Calculated properties

1. polar orthorhombic (Pca21) HfO2 with N on 3.12% of the anion sites and F on 3.12% of the anion sites, stress-free, Hf32O60N2F2 cell: DFT (LDA) (remark: not checked against measurements) bulk modulus (Voigt–Reuss–Hill average) 241 GPa, G_VRH 118 GPa
2. monoclinic (P21/c) phase of HfO₂ doped with Zr at 75% of cation sites in a planar arrangement filling adjacent cation layers in sequence, perpendicular to the polar phase's c axis, fully relaxed Zr₂₄Hf₈O₆₄ supercell: r2SCAN+rVV10 (remark: not checked against measurements) bulk modulus (Voigt–Reuss–Hill average) 175 GPa, G_VRH 96 GPa
3. m-phase ZrO₂ (P21/c) containing gadolinium at 12.5% and tantalum at 12.5% of all cations, fully relaxed Zr₂₄Gd₄Ta₄O₆₄ supercell, one special quasi-random structure: r2SCAN+rVV10 (remark: not checked against measurements) bulk modulus (Voigt–Reuss–Hill average) 149 GPa, G_VRH 88 GPa
4. P42/nmc HfO₂ containing 6.25 cation% Al, compensating O vacancies on 1.56% and further uncompensated O vacancies on 3.12% of the O sites, fully relaxed Hf₃₀Al₂O₆₁ supercell, one special quasi-random structure: r2SCAN+rVV10 (remark: not checked against measurements; the tetragonal cell is distorted, and is tetragonal only on average) bulk modulus (Voigt–Reuss–Hill average) 215 GPa, G_VRH 87 GPa
5. polar orthorhombic (Pca21) Hf₀.₅Zr₀.₅O₂ with Co on 6.25% of the cation sites and compensating vacancies on 3.12% of the O sites, fully relaxed Hf₁₅Zr₁₅Co₂O₆₂ supercell, one special quasi-random structure: DFT-HSE06 (remark: not checked against measurements) bulk modulus (Voigt–Reuss–Hill average) 206 GPa, G_VRH 98 GPa
6. polar orthorhombic HfO₂ with Ti substituting for 25% of the cations, fully relaxed Hf₂₄Ti₈O₆₄ supercell, one special quasi-random structure: DFT (LDA) (remark: not checked against measurements) bulk modulus (Voigt–Reuss–Hill average) 215 GPa, G_VRH 112 GPa
7. polar orthorhombic (Pca21) Hf0.5Zr0.5O2 with Lu on 12.5% of the cation sites and Ta on 12.5% of the cation sites, stress-free, one quasi-random Hf12Zr12Lu4Ta4O64 cell: DFT (LDA) (remark: not checked against measurements) bulk modulus (Voigt–Reuss–Hill average) 223 GPa, G_VRH 111 GPa
8. monoclinic HfO₂, space group P21/c, doped with lanthanum (6.25% of cation sites) and containing 1.56% compensating oxygen vacancies, fully relaxed Hf₃₀La₂O₆₃ supercell, one special quasi-random structure: r2SCAN+rVV10 (remark: not checked against measurements) bulk modulus (Voigt–Reuss–Hill average) 167 GPa, G_VRH 96 GPa
9. polar orthorhombic (Pca21) Hf₀.₂₅Zr₀.₇₅O₂ with Sc on 6.25% of the cation sites and compensating vacancies on 1.56% of the O sites, fully relaxed Zr₂₃Hf₇Sc₂O₆₃ supercell, one special quasi-random structure: DFT-HSE06 (remark: not checked against measurements) bulk modulus (Voigt–Reuss–Hill average) 208 GPa, G_VRH 105 GPa
10. polar orthorhombic (Pca21) Hf₀.₅Zr₀.₅O₂ with Tb on 12.5% of the cation sites and compensating vacancies on 3.12% of the O sites, fully relaxed Hf₁₄Zr₁₄Tb₄O₆₂ supercell, one special quasi-random structure: DFT-HSE06 (remark: not checked against measurements) bulk modulus (Voigt–Reuss–Hill average) 197 GPa, G_VRH 89 GPa
11. monoclinic (P21/c) ZrO2 with La on 12.5% of the cation sites and compensating vacancies on 3.12% of the O sites, with the dopants filling adjacent cation planes in turn, normal to the polar phase's a axis, fully relaxed Zr₂₈La₄O₆₂ supercell: r2SCAN+rVV10 (remark: not checked against measurements) bulk modulus (Voigt–Reuss–Hill average) 176 GPa, G_VRH 76 GPa
12. polar orthorhombic ZrO₂ with Ce substituting for 25% of the cations, fully relaxed Zr₂₄Ce₈O₆₄ supercell, one special quasi-random structure: DFT-HSE06 (remark: not checked against measurements; the polar phase is strongly distorted) bulk modulus (Voigt–Reuss–Hill average) 200 GPa, G_VRH 87 GPa
13. polar orthorhombic (Pca21) ZrO2 with V on 12.5% of the cation sites and compensating vacancies on 3.12% of the cation sites, stress-free, one quasi-random Zr27V4O64 cell: r2SCAN+rVV10 (remark: not checked against measurements; uncertain, as one strain is very soft) bulk modulus (Voigt–Reuss–Hill average) 172 GPa, G_VRH 75 GPa
14. polar orthorhombic (Pca21) HfO2 with Ba on 3.12% of the cation sites and compensating vacancies on 1.56% of the O sites, stress-free, one quasi-random Hf31BaO63 cell: DFT-r2SCAN (remark: not checked against measurements) bulk modulus (Voigt–Reuss–Hill average) 204 GPa, G_VRH 109 GPa
15. ZrO₂:Ge (polar orthorhombic, Pca2_1) with Ge on 3.12% of cation sites and 1.56% of O sites vacant, the vacancies uncompensated, fully relaxed Zr₃₁GeO₆₃ supercell, one special quasi-random structure: r2SCAN+rVV10 (remark: not checked against measurements) bulk modulus (Voigt–Reuss–Hill average) 194 GPa, G_VRH 102 GPa
16. Ca-doped, O-deficient tetragonal HfO₂ (P42/nmc) with Ca on 6.25% of cation sites and compensating vacancies on 3.12% of O sites, fully relaxed Hf₃₀Ca₂O₆₂ supercell, one special quasi-random structure: r2SCAN+rVV10 (remark: not checked against measurements; the tetragonal cell is distorted, and is tetragonal only on average) bulk modulus (Voigt–Reuss–Hill average) 218 GPa, G_VRH 85 GPa
17. polar orthorhombic (Pca21) Hf0.5Zr0.5O2 with Sc on 6.25% of the cation sites and compensating vacancies on 1.56% of the O sites, stress-free, one quasi-random Hf15Zr15Sc2O63 cell: DFT (LDA) (remark: not checked against measurements) bulk modulus (Voigt–Reuss–Hill average) 228 GPa, G_VRH 108 GPa
18. monoclinic (P21/c) Hf0.5Zr0.5O2 with uncompensated vacancies on 1.56% of the O sites, stress-free, one quasi-random Hf16Zr16O63 cell: r2SCAN+rVV10 (remark: not checked against measurements) bulk modulus (Voigt–Reuss–Hill average) 170 GPa, G_VRH 97 GPa
19. polar orthorhombic Hf₀.₅Zr₀.₅O₂ with Ge substituting for 18.8% of the cations, fully relaxed Hf₁₃Zr₁₃Ge₆O₆₄ supercell, one special quasi-random structure: DFT (LDA) (remark: not checked against measurements) bulk modulus (Voigt–Reuss–Hill average) 181 GPa, G_VRH 75 GPa
20. cation-codoped polar orthorhombic HfO₂ containing Gd (6.25% of cation sites) and Ta (6.25% of cation sites), fully relaxed Hf₂₈Gd₂Ta₂O₆₄ supercell, one special quasi-random structure: DFT-r2SCAN (remark: not checked against measurements) bulk modulus (Voigt–Reuss–Hill average) 213 GPa, G_VRH 112 GPa
21. cation–anion codoped Pca2₁ Hf₀.₅Zr₀.₅O₂ (Gd on 3.12% of cation sites, F on 1.56% of anion sites), fully relaxed Zr₁₆Hf₁₅GdO₆₃F supercell, one special quasi-random structure: DFT-r2SCAN (remark: not checked against measurements) bulk modulus (Voigt–Reuss–Hill average) 210 GPa, G_VRH 109 GPa
22. monoclinic (P21/c) Hf₀.₅Zr₀.₅O₂ with V on 6.25% of cation sites and N on 3.12% of anion sites, fully relaxed Hf₁₅Zr₁₅V₂O₆₂N₂ supercell, one special quasi-random structure: r2SCAN+rVV10 (remark: not checked against measurements) bulk modulus (Voigt–Reuss–Hill average) 179 GPa, G_VRH 93 GPa
23. cation–anion codoped Pca2₁ Hf₀.₅Zr₀.₅O₂ (Sc on 6.25% of cation sites, F on 3.12% of anion sites), fully relaxed Hf₁₅Zr₁₅Sc₂O₆₂F₂ supercell, one special quasi-random structure: r2SCAN+rVV10 (remark: not checked against measurements) bulk modulus (Voigt–Reuss–Hill average) 217 GPa, G_VRH 113 GPa
24. polar orthorhombic (Pca21) Hf0.5Zr0.5O2 with La on 3.12% of the cation sites, Sc on 3.12% of the cation sites and compensating vacancies on 1.56% of the O sites, stress-free, one quasi-random Hf15Zr15LaScO63 cell: DFT-PBEsol (remark: not checked against measurements) bulk modulus (Voigt–Reuss–Hill average) 204 GPa, G_VRH 101 GPa
25. polar orthorhombic (Pca21) Hf0.5Zr0.5O2 with Sc on 6.25% of the cation sites and Ta on 6.25% of the cation sites, stress-free, one quasi-random Hf14Zr14Sc2Ta2O64 cell: r2SCAN+rVV10 (remark: not checked against measurements) bulk modulus (Voigt–Reuss–Hill average) 216 GPa, G_VRH 114 GPa
26. polar orthorhombic (Pca21) ZrO2 with Ta on 12.5% of the cation sites and compensating vacancies on 3.12% of the cation sites, stress-free, one quasi-random Zr27Ta4O64 cell: DFT-PBEsol (remark: not checked against measurements) bulk modulus (Voigt–Reuss–Hill average) 192 GPa, G_VRH 96 GPa
27. polar orthorhombic (Pca21) HfO₂ with Cr on 6.25% of the cation sites and compensating vacancies on 1.56% of the O sites, fully relaxed Hf₃₀Cr₂O₆₃ supercell, one special quasi-random structure: DFT-PBEsol (remark: not checked against measurements) bulk modulus (Voigt–Reuss–Hill average) 207 GPa, G_VRH 103 GPa
28. polar orthorhombic (Pca21) ZrO₂ with Ni on 9.38% of the cation sites and compensating vacancies on 4.69% of the O sites, fully relaxed Zr₂₉Ni₃O₆₁ supercell, one special quasi-random structure: DFT-PBEsol (remark: not checked against measurements) bulk modulus (Voigt–Reuss–Hill average) 163 GPa, G_VRH 70 GPa
29. cation–anion codoped Pca2₁ HfO₂ (Y on 12.5% of cation sites, F on 6.25% of anion sites), fully relaxed Hf₂₈Y₄O₆₀F₄ supercell, one special quasi-random structure: r2SCAN+rVV10 (remark: not checked against measurements) bulk modulus (Voigt–Reuss–Hill average) 220 GPa, G_VRH 109 GPa
30. polar orthorhombic (Pca21) Hf₀.₅Zr₀.₅O₂ with Nd on 12.5% of the cation sites and compensating vacancies on 3.12% of the O sites, fully relaxed Hf₁₄Zr₁₄Nd₄O₆₂ supercell, one special quasi-random structure: DFT-HSE06 (remark: not checked against measurements) bulk modulus (Voigt–Reuss–Hill average) 189 GPa, G_VRH 86 GPa
31. monoclinic Hf₀.₅Zr₀.₅O₂, space group P21/c, doped with boron (12.5% of cation sites) and containing 3.12% compensating oxygen vacancies, fully relaxed Hf₁₄Zr₁₄B₄O₆₂ supercell, one special quasi-random structure: r2SCAN+rVV10 (remark: not checked against measurements) bulk modulus (Voigt–Reuss–Hill average) 184 GPa, G_VRH 84 GPa
32. tetragonal polymorph of HfO₂ (P42/nmc) with tellurium replacing 6.25% of the host cations, fully relaxed Hf₃₀Te₂O₆₄ supercell, one special quasi-random structure: r2SCAN+rVV10 (remark: not checked against measurements; the tetragonal cell is distorted, and is tetragonal only on average) bulk modulus (Voigt–Reuss–Hill average) 210 GPa, G_VRH 64 GPa